Relaxed structures from a DFT study of the gas-phase protolysis Sb(N(CH3)2)3 + HCOOH → Sb(N(CH3)2)2(HCOO) + HN(CH3)2

They can include metastable forms and fragments. Learned potentials proposed many of the starting structures.

A free molecule (5 C, 13 H, 2 N, 2 O and 1 Sb atoms, singlet), relaxed in ωB97X-D3(BJ):
23
pbc="F F F"
Sb 0.121 0.653 -1.124
C -0.065 -1.889 0.458
H 0.832 -2.472 0.17
H 0.22 -1.217 1.279
H -0.819 -2.598 0.844
N -0.611 -1.141 -0.663
C -0.894 -1.995 -1.809
H -0.004 -2.561 -2.145
H -1.257 -1.395 -2.659
H -1.69 -2.718 -1.555
C -0.189 3.01 0.573
H 0.191 3.424 -0.377
H -0.983 3.687 0.935
H 0.643 3.037 1.304
N -0.712 1.671 0.369
C -1.268 1.073 1.565
H -2.046 1.736 1.985
H -0.51 0.906 2.357
H -1.743 0.113 1.321
O 2.427 -0.941 -1.761
C 2.721 -0.359 -0.732
H 3.715 -0.473 -0.249
O 1.919 0.449 -0.086

The products' complex (7 C, 20 H, 3 N, 2 O and 1 Sb atoms, singlet), relaxed in ωB97X-D3(BJ):
33
pbc="F F F"
Sb -0.075 -0.258 -0.71
C -1.738 -2.604 -1.467
H -1.217 -2.341 -2.403
H -1.293 -3.549 -1.098
H -2.798 -2.801 -1.72
N -1.625 -1.525 -0.507
C -2.199 -1.831 0.783
H -2.047 -0.991 1.476
H -3.288 -2.014 0.7
H -1.745 -2.734 1.243
C 1.837 2.568 -0.837
H 2.73 3.221 -0.871
H 1.452 2.464 -1.865
H 1.053 3.047 -0.235
N 2.118 1.243 -0.301
C 3.204 0.555 -0.99
H 3.388 -0.42 -0.517
H 2.906 0.369 -2.034
H 4.148 1.134 -0.999
C -0.537 1.445 1.818
H -1.236 0.966 2.535
H -0.556 2.533 2.024
H 0.467 1.067 2.05
N -0.884 1.18 0.441
C -2.225 1.594 0.087
H -2.352 2.682 0.242
H -2.431 1.385 -0.975
H -3.009 1.076 0.677
O 1.44 -2.744 -0.427
C 1.425 -2.226 0.675
H 1.862 -2.726 1.567
O 0.917 -1.054 0.946
H 2.305 1.289 0.693

The products' complex (7 C, 20 H, 3 N, 2 O and 1 Sb atoms, singlet), relaxed in ωB97X-D3(BJ):
33
pbc="F F F"
Sb 0.847 0.829 0.069
C -1.231 1.154 2.203
H -0.541 0.585 2.846
H -0.914 2.206 2.168
H -2.246 1.104 2.626
N -1.21 0.599 0.84
C -1.757 -0.763 0.786
H -2.827 -0.748 1.049
H -1.632 -1.164 -0.227
H -1.217 -1.407 1.493
C -0.623 0.272 -2.538
H -0.303 1.116 -3.177
H -1.526 0.59 -1.999
H -0.903 -0.57 -3.198
N 0.409 -0.175 -1.618
C 1.582 -0.687 -2.313
H 1.318 -1.591 -2.892
H 2.017 0.047 -3.021
H 2.364 -0.973 -1.593
C 2.374 -0.768 2.079
H 3.34 -1.276 1.885
H 1.959 -1.203 3.011
H 2.595 0.294 2.282
N 1.463 -0.892 0.963
C 1.192 -2.262 0.593
H 0.519 -2.295 -0.275
H 0.725 -2.832 1.421
H 2.124 -2.798 0.32
O -0.319 2.747 -0.923
C -1.534 3.095 -1.006
H -1.728 4.073 -1.507
O -2.521 2.453 -0.584
H -1.796 1.244 0.24
